Calculated properties

Formula & Symmetry & System & Method & Result \\
\hline
Sn$_{2}$WMoS$_{8}$ & P3m1 & - & r2SCAN & reflectance at 589 nm 37.06 %; refractive index at 589 nm 3.956; extinction coefficient at 589 nm 0.762; refractive index at 193 nm 2.352; extinction coefficient at 193 nm 2.437 \\
CuTlS$_{2}$ & P-4m2 & - & r2SCAN & reflectance at 589 nm 27.57 %; refractive index at 589 nm 2.409; extinction coefficient at 589 nm 1.297; refractive index at 193 nm 1.969; extinction coefficient at 193 nm 1.669 \\
ordered Ge$_{1.5}$Si$_{1.5}$C & Pmm2 & -3.6% uniaxial strain parallel to [001] & LDA & reflectance at 589 nm 37.83 %; refractive index at 589 nm 4.099; extinction coefficient at 589 nm 0.609; refractive index at 193 nm 1.228; extinction coefficient at 193 nm 2.867 \\
Zn$_{3}$Lu$_{4}$Ga & P4/mmm & cell parameters taken from Mg$_{3}$Lu$_{4}$Ga & PBEsol & reflectance at 589 nm 62.37 %; refractive index at 589 nm 2.679; extinction coefficient at 589 nm 3.865; refractive index at 193 nm 0.956; extinction coefficient at 193 nm 1.951 \\
CuHg$_{2}$InS$_{4}$ & Cm & - & PBEsol & reflectance at 589 nm 30.30 %; refractive index at 589 nm 3.269; extinction coefficient at 589 nm 0.733; refractive index at 193 nm 2.077; extinction coefficient at 193 nm 1.681 \\
Hg$_{3}$CdS$_{2}$Se$_{2}$ & Cmm2 & - & r2SCAN & reflectance at 589 nm 27.28 %; refractive index at 589 nm 3.033; refractive index at 193 nm 1.882; extinction coefficient at 193 nm 1.461 \\
WGe2 & Fddd & - & r2SCAN & reflectance at 589 nm 57.70 %; refractive index at 589 nm 5.193; refractive index at 193 nm 2.673; extinction coefficient at 193 nm 3.550 \\
HfPd$_{4}$In$_{3}$ & R-3m & - & r2SCAN & reflectance at 589 nm 50.62 %; refractive index at 589 nm 2.833; extinction coefficient at 589 nm 2.873; refractive index at 193 nm 1.707; extinction coefficient at 193 nm 2.190 \\
ZnBi2O6 & C2 & - & r2SCAN & reflectance at 589 nm 25.67 %; refractive index at 589 nm 2.779; extinction coefficient at 589 nm 0.821; refractive index at 193 nm 1.900; extinction coefficient at 193 nm 0.585 \\
Ag$_{2}$CuIn & P4/mmm & - & r2SCAN & reflectance at 589 nm 80.11 %; refractive index at 589 nm 1.014; extinction coefficient at 589 nm 4.043; refractive index at 193 nm 0.992; extinction coefficient at 193 nm 1.481 \\
Hf2ZrN2 & R3m & at 10 GPa & LAK & reflectance at 589 nm 48.96 %; refractive index at 589 nm 2.706; extinction coefficient at 589 nm 2.734; refractive index at 193 nm 2.366; extinction coefficient at 193 nm 1.378 \\
PbSnO$_{2}$ & Pmmn & - & r2SCAN+rVV10 & reflectance at 589 nm 20.00 %; refractive index at 589 nm 2.471; extinction coefficient at 589 nm 0.553; refractive index at 193 nm 1.710; extinction coefficient at 193 nm 1.394 \\
KRuBi$_{2}$O$_{6}$ & R3 & (0001) in-plane biaxial strain of -3.6%, no out-of-plane cell relaxation & PBEsol & reflectance at 589 nm 17.15 %; refractive index at 589 nm 2.053; extinction coefficient at 589 nm 0.769; refractive index at 193 nm 2.007; extinction coefficient at 193 nm 1.624 \\
W$_{5}$Mo$_{7}$ & P2/m & (001) in-plane biaxial strain of +2%, no out-of-plane cell relaxation & r2SCAN & reflectance at 589 nm 58.08 %; extinction coefficient at 589 nm 3.635; refractive index at 193 nm 0.982; extinction coefficient at 193 nm 3.296 \\
Cs3SF & Pm-3m & - & G0W0+BSE & reflectance at 589 nm 11.30 %; refractive index at 589 nm 2.013 \\
CrB-type niobium monoboride & Cmcm & (001) plane strained biaxially by +0.75% & r2SCAN & reflectance at 589 nm 52.85 %; refractive index at 589 nm 3.178; extinction coefficient at 589 nm 3.083; refractive index at 193 nm 1.829; extinction coefficient at 193 nm 2.257 \\